Computed values

PBE predicts that Pt3Li3ZnSn (Pmm2) has a computed band gap of 0.00 eV.
r2SCAN predicts that the (11-20) surface of Si3C (P3m1) (6.7 Å film) has an electron affinity of 4.49 eV.
In experiments on Ga0.8Al0.2Sb (alloy, F-43m), the band gap is 0.94 eV (300 K, cast ingot, p-type 8.6e17 to 2.8e18 cm-3, optical). PBE0 gives ordered Ga₀.₈Al₀.₂Sb(112̄0) surface (R3m) (4.3 Å thin film) a computed band gap of 2.28 eV.
PET-OMAD-S (machine-learned potential) predicts that the (10-10) surface of AgNiSn2 (P-3m1) (10.8 Å film) has a surface energy of 0.87 J/m².
PBE gives a neutral vacant Ge site (site 4 of 5) in ordered Sn₀.₁₂₅Ge₀.₆₂₅Si₀.₂₅ (R3m) (32-site supercell) a mean outward shift of the defect site's first shell of neighbours of -0.308 Å and a largest shift of a host atom of 0.438 Å.
LDA gives a neutral Te vacancy (next to 3 Sc) in ScGe2SbTe5 (P3m1) (36-atom cell) a largest spin moment on one atom of 0.000 μB.
WC predicts that the (0001) surface of AuAg3 (P63/mmc) (7.2 Å film) has a work function of 4.74 eV.
revPBE gives InVC₂(112̄0) surface (R3m) (8.5 Å thin film) an electron affinity of 3.74 eV.
PBE+D3(BJ) gives a sheet of SnPtS2Se2 (P2/m) (2 layers) a mean distance to the nearest neighbour of 2.473 Å, a height between the outermost atoms of 8.323 Å and a mean spacing of the layers of 5.444 Å.
r2SCAN predicts that the (0001) surface of Fe3Sn (P63/mmc) (4.3 Å film) has a magnetic moment of 2.05 μB per atom.
optB88-vdW predicts that HfTaSi(010) surface (Pnma) (7.2 Å thin film) has a density of states within about 0.2 eV of the Fermi level of 0.792 states/eV per atom.
PBEsol gives the (11-20) surface of SnSi3C4 (P3m1) (6.4 Å film) a surface energy of 2.19 J/m².